Calculated properties

| crystal | symmetry | method | remark | compression modulus [GPa] |
|---|---|---|---|---|
| ZrMoNi2Ge4 | P4mm | SevenNet-l3i5 (machine-learned potential) | doubtful: it relaxed to a cell whose proportions differ from the given one's by over 8% | 138 |
| Hg₃Be₃SeTe₅ | P3m1 | GGA-PBEsol | - | 49 |